DFT results

Stillinger-Weber (force field) gives ordered Hg0.75Zn0.125Cd0.125Te (P1) a transverse wave speed cT in a polycrystalline solid of 1.449 km/s and an elastic Debye temperature θD of 150.9 K.
HSE06 gives a Bi(Pb) center in Pb2Pt (I4/mcm) (on 1 of 16 sublattice sites) a near-Fermi-level density of states (DOS, window half-width ≈ 0.4 eV) of 0.409 states/eV per atom.
PBEsol gives the (010) facet of NiErC2 (Amm2) (4.5 Å thick) a spin polarisation of the electronic states near the Fermi level of -77.36 % and a maximum spin magnetic moment on a single atom of 2.462 μ_B.
N12 predicts that dihafnium sulfide (P-3m1) has a near-Fermi-level density of states (DOS, window half-width ≈ 0.4 eV) of 0.333 states/eV per atom.
DD-r2SCANH gives a Sb(Zr) center in ferroelectric orthorhombic zirconia (on 1 of 16 sublattice sites) a calculated max. energy gap near EF of 2.451 eV, a calculated energy gap between occupied and unoccupied states of 1.970 eV, a net spin magnetisation per cell of 1 μ_B and a maximum spin magnetic moment on a single atom of 0.205 μ_B. In the lab, undoped ZrO2 (phase not stated) shows a band gap of 5.8 eV.
r2SCAN gives ordered Fr2KI0.5Cl2.5 (P-3m1) an elastic Debye temperature θD of 116.8 K.
PBEsol predicts that BaSrSnTiO6 (F-43m) (remark: doubtful) has a calculated bandgap energy of 3.1 eV.
rMGGAC gives LiRbCsSb (P2_1/m) a conduction-band effective mass of 0.72 m_0.